{"formula": "am-InGaZnO4", "case": "O atom (bonded to 2 In, 1 Ga and 1 Zn; 3.29 Å from the defect) at an O vacancy (charge 0; the missing O was bonded to 3 In and 1 Ga; nearest metals Ga at 1.4 Å, In at 1.9 Å, In at 2.2 Å, In at 2.6 Å and Ga at 3.4 Å)", "xc": "DFT (r2SCAN)", "remark": "such values missed their lab check; a learned potential made the glass", "quadrupole coupling C_Q of ¹⁷O [MHz]": -1.63, "field-gradient asymmetry η": 0.52}
{"formula": "amorphous SiO2 with 4.1×10¹⁴ OH/cm²", "case": "HfCl4 adsorbed on a full inhibitor layer of benzotriazole (bound by benzotriazole + OH* → C6H4N3* + H2O; 2.1 per nm²), surface cell area 1.45 nm²", "xc": "optB88-vdW//r2SCAN+rVV10", "remark": "not checked against measurements; one patch of a glass that a learned potential made; the slab has a lower form", "molecular adsorption energy (negative if bound) [eV]": -1.17}